HfZrTi<sub>2</sub>Se<sub>8</sub> (hafnium zirconium titanium selenide), S<sub>Se</sub> (next to 2 Ti and 1 Zr) in a sheet, 1 in 32 / r2SCAN / calculated widest DOS gap near the Fermi level E<sub>F</sub>: 0.251 eV / calculated E<sub>gap</sub> (HOMO-LUMO): 0.251 eV